{"formula": "bare Ir(111) slab", "case": "surface Ir atom (bonded to 9 Ir, and to Cl of the adsorbate; level with the adsorbate-free surface's top heavy atom; one of 4 alike) beside the adsorbed product of the step BCl3 → BCl2* + Cl*, adsorbed at an areal density of 0.98/nm²", "xc": "r2SCAN+rVV10", "remark": "the product may have lower forms", "minimum Ir–Ir bond length [angstrom]": 2.64, "max. Ir-Ir bond distance [angstrom]": 2.80, "length of the Ir-Cl bond to the adsorbed species [angstrom]": 2.48}